Simulation summary

We ran r2SCAN+rVV10 on Mg3ZrTi2N6 [C2/m] (remark: doubtful) and found that its electron effective mass m* is 0.43 m_0. We ran r2SCAN+D3(BJ)-ATM on MgCdSi2P4 [I-4] and found that its electron effective mass m* is 0.39 m_0. We ran DFT (PBEsol) on Zn5S4Se [R3m] and found that its electron effective mass m* is 0.15 m_0. We ran DFT (PBEsol) on Ag3TiF7 [Cm] and found that its electron effective mass m* is 0.72 m_0. We ran HSE06 hybrid DFT on BaMgAsH [P4/nmm] and found that its electron effective mass m* is 0.55 m_0. We ran MS1 on TiSb2O6F2 [P-3] (remark: doubtful) and found that its electron effective mass m* is 1.34 m_0. We ran mBJ on Al3PAsSb [Cm] and found that its electron effective mass m* is 0.38 m_0. When CaYPS [R3m] is calculated with HLE16, the electron effective mass m* is 0.45 m_0. We ran WC on KAsS2 [P-3m1] and found that its electron effective mass m* is 0.20 m_0. We ran HSE06 hybrid DFT on CdHg2ZnTe4 [P3m1] and found that its electron effective mass m* is 0.05 m_0. When InGaAl2Sb3As [Cm] is calculated with r2SCAN+rVV10, the electron effective mass m* is 0.13 m_0. When V4I5Br3 [Cm] is calculated with rVV10 (remark: not the ground state; doubtful), the electron effective mass m* is 1.51 m_0. When CdHgZn6Se8 [P3m1] is calculated with AK13, the electron effective mass m* is 0.23 m_0. When SrMgAsCl [R3m] is calculated with r2SCAN meta-GGA, the electron effective mass m* is 0.25 m_0. When SrZnAsH [P3m1] is calculated with DFT-LDA, the electron effective mass m* is 0.20 m_0. We ran PBEsol+D3(BJ) on BaSnN2 [I-42d] and found that its electron effective mass m* is 0.28 m_0.